Computed values

N2 adsorbed on bare Cu(100), coverage 0.99 per nm², intact by r2SCAN+rVV10 → shortest N-Cu bond length between adsorbate and surface 1.96 Å, largest change in nitrogen-nitrogen bond length on adsorption 0.009 Å